{"compound": "rhombohedral Mo8Ga41", "space_group": "R-3", "system": "nitrogen interstitial (N_i)", "method": "r2SCAN", "single-atom nitrogen binding energy in the host [eV]": 0.00, "effective volume of one added nitrogen atom [Å^3]": 13.3, "difference in total cell magnetic moment (with minus without one interstitial N atom) [Bohr magnetons]": 0.00}
{"compound": "rhombohedral Mn3CoSi4", "space_group": "R3", "system": "nitrogen interstitial (N_i)", "method": "r2SCAN", "single-atom nitrogen binding energy in the host [eV]": -1.55, "effective volume of one added nitrogen atom [Å^3]": 8.3, "difference in total cell magnetic moment (with minus without one interstitial N atom) [Bohr magnetons]": -1.94}
{"compound": "TiNbCu", "space_group": "P4/nmm", "system": "interstitial N", "method": "r2SCAN", "single-atom nitrogen binding energy in the host [eV]": 2.81, "effective volume of one added nitrogen atom [Å^3]": 6.8, "difference in total cell magnetic moment (with minus without one interstitial N atom) [Bohr magnetons]": 0.00}
{"compound": "Co", "space_group": "Fm-3m", "system": "interstitial N", "method": "r2SCAN", "single-atom nitrogen binding energy in the host [eV]": -1.15, "effective volume of one added nitrogen atom [Å^3]": 7.5, "difference in total cell magnetic moment (with minus without one interstitial N atom) [Bohr magnetons]": -0.58}
{"compound": "delta-FeAl3Si2", "space_group": "Pbcn", "system": "nitrogen interstitial (N_i)", "method": "r2SCAN", "single-atom nitrogen binding energy in the host [eV]": 0.91, "effective volume of one added nitrogen atom [Å^3]": 4.6, "difference in total cell magnetic moment (with minus without one interstitial N atom) [Bohr magnetons]": 0.00}